Calculated properties

Task: estimate the DFT-r2SCAN result for a Zn atom (bonded to 4 O; to 5 O without the defect; 2.45 Å from the defect) at an O vacancy with one H 2.5 Å away (charge -1; as H on metal; the missing O was bonded to 2 Ga and 2 Zn; the metals nearest to the vacant site are Zn at 1.6 Å, Ga at 2.1 Å, Ga at 2.2 Å, Zn at 2.4 Å and Ga at 3.6 Å) in amorphous Ga-Zn oxide (Ga:Zn = 2:1) (remark: such values missed their lab check; a learned potential made the glass; metals trap two of the electrons).
Answer: ⁶⁷Zn quadrupole coupling constant (C_Q) -24.2 MHz and EFG asymmetry parameter η 0.36

Q: What does DFT-r2SCAN give for a Zn atom (neighbours O at 1.90, 2.03, 2.04 and 2.05 Å; nearest metal Zn at 2.79 Å; 3.89 Å from the defect) at interstitial H (charge +1; as a hydroxyl; nearest metals Ga at 2.4 Å, Zn at 2.6 Å, Ga at 3.2 Å, Zn at 3.4 Å and Zn at 3.6 Å) in amorphous Ga-Zn mixed oxide with a molar Ga-to-Zn ratio of 1:1 (remark: such values missed their lab check; a learned potential made the glass; includes a lasting rearrangement of the glass; the sign means little, as η is near 1)?
A: The ⁶⁷Zn quadrupole coupling constant (C_Q) is -24.8 MHz and the EFG asymmetry parameter η is 0.94.

Q: What does LAK on r²SCAN geometries give for a Zn atom (bonded to 4 O; 3.90 Å from the defect) at an O vacancy holding two H (charge +2; as one H on metal and a hydroxyl; the missing O was bonded to 4 Zn; nearest metals Zn at 1.9 Å, Zn at 1.9 Å, Zn at 2.3 Å, Zn at 2.9 Å and Zn at 3.1 Å) in amorphous Ga-Zn oxide (Ga:Zn = 1:5) (remark: such values missed their lab check; a learned potential made the glass)?
A: The ⁶⁷Zn quadrupole coupling constant (C_Q) is -42.6 MHz.

Q: What does HSE06 on r²SCAN geometries give for a Zn atom (bonded to 4 O; 3.53 Å from the defect) at interstitial H (charge -1; as a hydroxyl; nearest metals Zn at 2.4 Å, Zn at 2.5 Å, Zn at 2.5 Å, Zn at 2.5 Å and In at 3.1 Å) in amorphous In-Zn mixed oxide with a molar In-to-Zn ratio of 1:2 (remark: such values missed their lab check; a learned potential made the glass; it may ionize in a larger cell; metals trap two of the electrons, and in HSE06 such forms are almost never as stable as charge +1; includes a lasting rearrangement of the glass)?
A: The ⁶⁷Zn quadrupole coupling constant (C_Q) is 24.8 MHz.

Q: What does HSE06 on r²SCAN geometries give for a Zn atom (bonded to 4 O; to 5 O without the defect; 2.44 Å from the defect) at interstitial H (charge +1; as a hydroxyl; nearest metals Zn at 2.4 Å, Zn at 2.5 Å, Zn at 2.5 Å, Zn at 2.6 Å and Zn at 2.6 Å) in amorphous In-Zn mixed oxide with a molar In-to-Zn ratio of 1:5 (remark: such values missed their lab check; a learned potential made the glass; includes a lasting rearrangement of the glass)?
A: The ⁶⁷Zn quadrupole coupling constant (C_Q) is 20.2 MHz.

Q: What does DFT-r2SCAN give for a Zn atom (neighbours O at 1.84, 1.88 and 1.89 Å; nearest metal Zn at 2.94 Å; 2.34 Å from the defect) at an O vacancy (charge +2; the missing O was bonded to 1 In and 3 Zn; nearest metals Zn at 2.2 Å, In at 2.3 Å, Zn at 2.3 Å, Zn at 2.9 Å and Zn at 3.7 Å) in amorphous In-Ga-Zn oxide (In:Ga:Zn = 5:1:6) (remark: such values missed their lab check; a learned potential made the glass; includes a lasting rearrangement of the glass)?
A: The ⁶⁷Zn quadrupole coupling constant (C_Q) is 56.9 MHz and the EFG asymmetry parameter η is 0.06.

Q: What does HSE06 on r²SCAN geometries give for a Zn atom (with a share of the trapped electrons; neighbours O at 1.96, 2.00 and 2.09 Å; nearest metal Ga at 2.45 Å; 3.05 Å from the defect) at interstitial H (charge -1; as a hydroxyl; nearest metals Ga at 2.3 Å, Ga at 2.6 Å, Ga at 2.7 Å, Zn at 3.0 Å and Ga at 3.2 Å) in amorphous Ga-Zn mixed oxide with a molar Ga-to-Zn ratio of 5:1 (remark: such values missed their lab check; a learned potential made the glass; metals trap two of the electrons; includes a lasting rearrangement of the glass)?
A: The ⁶⁷Zn quadrupole coupling constant (C_Q) is 20.3 MHz and the EFG asymmetry parameter η is 0.67.

Task: estimate the LAK on r²SCAN geometries result for a Zn atom (neighbours O at 1.94, 2.05 and 2.09 Å; H at 1.54 Å; nearest metal Ga at 2.70 Å; 1.54 Å from the defect) at an O vacancy with one H 2.5 Å away (charge -1; as H on metal; the missing O was bonded to 2 In and 2 Zn; the metals nearest to the vacant site are In at 1.7 Å, Zn at 1.8 Å, In at 2.1 Å, Zn at 2.3 Å and Ga at 3.4 Å) in reduced-density amorphous InGaZnO4 (ρ = 5.24 g cm⁻³) (remark: such values missed their lab check; a learned potential made the glass; it may ionize in a larger cell; metals trap two of the electrons, and in HSE06 such forms are almost never as stable as charge +1; the sign means little, as η is near 1).
Answer: ⁶⁷Zn quadrupole coupling constant (C_Q) 41.8 MHz and EFG asymmetry parameter η 0.96

Q: What does HSE06 on r²SCAN geometries give for a Zn atom (bonded to 4 O; 3.16 Å from the defect) at an O vacancy holding one H (charge +1; as H on metal; the missing O was bonded to 1 Ga and 3 Zn; nearest metals Zn at 1.8 Å, Zn at 1.8 Å, Zn at 2.2 Å, Ga at 2.7 Å and Zn at 3.3 Å) in amorphous In-Ga-Zn oxide (In:Ga:Zn = 1:1:2) (remark: such values missed their lab check; a learned potential made the glass)?
A: The ⁶⁷Zn quadrupole coupling constant (C_Q) is 21.7 MHz.

Q: What does DFT-r2SCAN give for a Zn atom (bonded to 4 O; 2.17 Å from the defect) at an O vacancy (charge +2; the missing O was bonded to 1 Ga and 2 Zn; nearest metals Zn at 2.0 Å, Ga at 2.0 Å, Zn at 2.2 Å, Ga at 3.2 Å and Zn at 3.2 Å) in amorphous Ga-Zn mixed oxide with a molar Ga-to-Zn ratio of 1:2 (remark: such values missed their lab check; a learned potential made the glass; includes a lasting rearrangement of the glass)?
A: The ⁶⁷Zn quadrupole coupling constant (C_Q) is 19.3 MHz and the EFG asymmetry parameter η is 0.43.

Q: What does DFT-r2SCAN give for a Zn atom (bonded to 3 O; to 4 O without the defect; 2.46 Å from the defect) at an O vacancy holding one H (charge +1; as H on metal; the missing O was bonded to 1 In and 3 Zn; nearest metals Zn at 1.7 Å, Zn at 2.2 Å, In at 2.2 Å, Zn at 2.5 Å and Zn at 3.2 Å) in amorphous In-Zn oxide (In:Zn = 1:3) (remark: such values missed their lab check; a learned potential made the glass)?
A: The ⁶⁷Zn quadrupole coupling constant (C_Q) is 50.8 MHz and the EFG asymmetry parameter η is 0.39.

Task: estimate the DFT-r2SCAN result for a Zn atom (bonded to 4 O; 2.87 Å from the defect) at an O vacancy (charge +2; the missing O was bonded to 2 In and 1 Ga; nearest metals Ga at 2.3 Å, In at 2.5 Å, In at 2.6 Å, Zn at 2.9 Å and In at 3.1 Å) in amorphous 3:2:1 indium-gallium-zinc oxide (remark: such values missed their lab check; a learned potential made the glass; the sign means little, as η is near 1).
Answer: ⁶⁷Zn quadrupole coupling constant (C_Q) -9.2 MHz and EFG asymmetry parameter η 0.93

Task: estimate the DFT-r2SCAN result for a Zn atom (bonded to 4 O; 3.83 Å from the defect) at an O vacancy holding one H (charge +1; as H on metal; the missing O was bonded to 2 In and 2 Zn; nearest metals In at 1.9 Å, Zn at 2.0 Å, Zn at 2.2 Å, In at 3.0 Å and Ga at 3.0 Å) in amorphous In-Ga-Zn oxide (In:Ga:Zn = 1:1:4) (remark: such values missed their lab check; a learned potential made the glass).
Answer: ⁶⁷Zn quadrupole coupling constant (C_Q) 21.5 MHz and EFG asymmetry parameter η 0.15

Q: What does HSE06 on r²SCAN geometries give for a Zn atom (bonded to 4 O; 3.34 Å from the defect) at an O vacancy holding two H (charge +2; as one H on metal and a hydroxyl; the missing O was bonded to 1 In, 1 Ga and 1 Zn; nearest metals Zn at 1.9 Å, Ga at 2.1 Å, In at 2.9 Å, Ga at 3.3 Å and Ga at 3.3 Å) in amorphous In-Ga-Zn oxide (In:Ga:Zn = 1:2:1) (remark: such values missed their lab check; a learned potential made the glass)?
A: The ⁶⁷Zn quadrupole coupling constant (C_Q) is -31.7 MHz.

Task: estimate the HSE06 on r²SCAN geometries result for a Zn atom (bonded to 4 O; 3.13 Å from the defect) at interstitial H (charge -1; as a hydroxyl; nearest metals Zn at 2.4 Å, Zn at 2.4 Å, Ga at 2.6 Å, In at 2.7 Å and Ga at 3.0 Å) in amorphous 1:3:6 indium-gallium-zinc oxide (remark: such values missed their lab check; a learned potential made the glass; metals trap two of the electrons, and in HSE06 such forms are almost never as stable as charge +1; includes a lasting rearrangement of the glass).
Answer: ⁶⁷Zn quadrupole coupling constant (C_Q) 18.1 MHz

Task: estimate the r²SCAN with semicore states result for a Zn atom (bonded to 4 O at 1.90 to 2.01 Å) in amorphous In-Ga-Zn oxide (In:Ga:Zn = 5:1:3) (defect-free, quenched sample 6) (remark: such values missed their lab check; a learned potential made the glass).
Answer: ⁶⁷Zn quadrupole coupling constant (C_Q) -20.1 MHz

Task: estimate the DFT-r2SCAN result for a Zn atom (bonded to 5 O; 3.78 Å from the defect) at an O vacancy (charge 0; the missing O was bonded to 1 In and 2 Ga; nearest metals Ga at 1.6 Å, In at 1.7 Å, Ga at 2.2 Å, Zn at 2.9 Å and In at 3.1 Å) in amorphous 2:3:1 indium-gallium-zinc oxide (remark: such values missed their lab check; a learned potential made the glass).
Answer: ⁶⁷Zn quadrupole coupling constant (C_Q) 32.1 MHz and EFG asymmetry parameter η 0.17

Q: What does LAK on r²SCAN geometries give for a Zn atom (neighbours O at 1.96, 2.11, 2.15, 2.18 and 2.18 Å; nearest metal Ga at 2.84 Å; 2.64 Å from the defect) at interstitial H (charge +1; as a hydroxyl; nearest metals Zn at 2.4 Å, Ga at 2.4 Å, In at 2.4 Å, Zn at 2.6 Å and In at 2.7 Å) in amorphous 2:1:3 indium-gallium-zinc oxide (remark: such values missed their lab check; a learned potential made the glass; includes a lasting rearrangement of the glass)?
A: The ⁶⁷Zn quadrupole coupling constant (C_Q) is 25.2 MHz and the EFG asymmetry parameter η is 0.45.

Q: What does LAK on r²SCAN geometries give for a Zn atom (bonded to 4 O; 3.45 Å from the defect) at interstitial H (charge -1; as a hydroxyl; nearest metals In at 2.2 Å, Zn at 2.3 Å, Zn at 2.3 Å, Zn at 2.5 Å and Zn at 2.8 Å) in amorphous In-Zn oxide (In:Zn = 1:1) (remark: such values missed their lab check; a learned potential made the glass; it may ionize in a larger cell; metals trap two of the electrons, and in HSE06 such forms are almost never as stable as charge +1)?
A: The ⁶⁷Zn quadrupole coupling constant (C_Q) is 20.7 MHz.